Simulation summary

splitting of CH3CH2C(O)CCCHCHC* into co-products CH3CH2C(C)O* and CCHCHC* on the (321) face of molybdenum
functional: harmonic transition-state theory on r²SCAN+rVV10//rev-vdW-DF2
remark: the same calculation in rev-vdW-DF2 missed its lab check on barriers
log10 of the forward rate constant in s⁻¹ (200 °C): 2.8
log10 of the forward rate constant in s⁻¹ (300 °C): 4.6
log10 of the forward rate constant in s⁻¹ (400 °C): 5.8
log10 of the backward rate constant in s⁻¹ (300 °C, per site at unit coverages): -0.7